Nb6Si2O11 (space group P-3m1) was studied in r²SCAN, where its net magnetization equals 0.00 Bohr magnetons per atom.
calcium tungstate (space group P2/c) was studied in r²SCAN, where its net magnetization equals 0.00 Bohr magnetons per atom.
TaTe4I (space group P-1) was studied in HSE, where its calculated VBM–CBM gap equals 0.68 eV.
Within r²SCAN, Rb2C2O4(CO3) (space group P2_1) is found to have a ΔH_f of -1.57 eV/atom.
Li2EuAu2 (space group P-3m1) was studied in GGA-PBE, where its ΔH_f equals -0.49 eV/atom.
Tl2SnS3 (space group C2/m) was studied in r2SCAN+rVV10, where its ΔH_f equals -0.49 eV/atom.
Rb2AgF (space group R-3m) was studied in r²SCAN, where its calculated VBM–CBM gap equals 0.55 eV.
RbCdBrCl2 (space group P4/mbm) was studied in HSE06, on PBEsol's cells, where its pressure derivative of the HSE06 energy gap equals 118.6 meV per GPa.
barium zinc tungstate (space group R-3m) was studied in HSE, where its calculated VBM–CBM gap equals 4.51 eV.
Within r2SCAN+D4, boron oxyfluoride (space group P3m1) is found to have a ρ of 3.16 g/cm3.
Rb5Te2Br (space group Imm2) was studied in r2SCAN+rVV10, where its ρ equals 3.02 g/cm3 and its atomization energy per atom equals 2.60 eV/atom.
Within r²SCAN, Ba4Hg5O8I2 (space group P-1) is found to have a calculated VBM–CBM gap of 2.13 eV.
Within GGA-PBE, TaIrZn (space group P6_3/mmc) is found to have a ρ of 15.87 g/cm3, an atomization energy per atom of 5.87 eV/atom and a DOS at E_F of 0.49 per eV per atom.
TaB3 (space group R-3m) was studied in r²SCAN, where its modulus of elasticity in shear equals 205 GPa and its modulus of elasticity in tension equals 486 GPa.
iron(II) fluoride (space group C2/m) was studied in r2SCAN+U+rVV10, where its ΔH_f equals -2.50 eV/atom. Measurements on FeF2 (P42/mnm) find a formation enthalpy of -711.3 kJ/mol (298 K).
Within GGA-PBE, BaMg2Ag2 (space group P4/nmm) is found to have a calculated VBM–CBM gap of 0.00 eV.
Ba2Hg2O3I2 (space group P-1) was studied in HSE, where its calculated minimum vertical gap between the valence and conduction bands equals 3.38 eV.
TlTiCl3 (space group C2/c) was studied in r2SCAN+U+rVV10, where its net magnetization equals 0.00 Bohr magnetons per atom.
TlFe2O4 (space group Fd-3m) was studied in r2SCAN+U, where its ρ equals 7.13 g/cm3, its energy above the convex hull of competing phases equals 134 meV atom⁻¹ and its DOS at E_F equals 0.27 per eV per atom.
Within r2SCAN+rVV10, TaRe2Te3 (space group Pm) is found to have an atomic volume of 27.4 Å³/atom.
Within r²SCAN, CeAu2Sn (space group Fm-3m) is found to have a ΔH_f of -0.70 eV/atom.
Within r²SCAN, Ag3AsI6 (space group R3) is found to have a ΔH_f of -0.24 eV/atom.
Mo2Fe3Si (space group P6_3/mmc) was studied in r²SCAN, where its net magnetization equals 1.23 Bohr magnetons per atom.
LuPd2Ge (space group Pnma) was studied in r²SCAN, where its atomic volume equals 17.6 Å³/atom.